r2SCAN gives LaCsS₂ (space group #166) ((112̄0) plane strained biaxially by +0.8%) (remark: doubtful) an electron effective mass of 0.58 m_0.
non-SCC DFTB+LJ (tight binding) gives C₉H₅N (space group #2) (at p = 2 GPa) (remark: doubtful) an electron effective mass of 8.97 m_0.
PBEsol predicts that Al₃Ga₄P₂As₅ (space group #160) has an electron effective mass of 0.09 m_0.
mBJ predicts that HfLiNaTeO₆ (space group #146) has an electron effective mass of 0.97 m_0.
PBEsol gives SiC (space group P3m1) (-1% biaxial strain in the (11-20) plane) an electron effective mass of 0.35 m_0. Experimentally, unstrained SiC (α, wurtzite, P63mc) has an electron mass of 0.6 m_e.
HSE06 gives Rb₄Te₃Se (space group #6) (+3% equibiaxial strain in (001), other strain components zero) an electron effective mass of 0.73 m_0.
HSE06 predicts that Pb₅SrTe₆ (space group #12) ((001) plane strained biaxially by -3%) has an electron effective mass of 0.15 m_0.
optPBE-vdW predicts that barium fluosilicate (BaSiF₆) (space group #148) (in the SrSiF₆ lattice) has an electron effective mass of 0.54 m_0.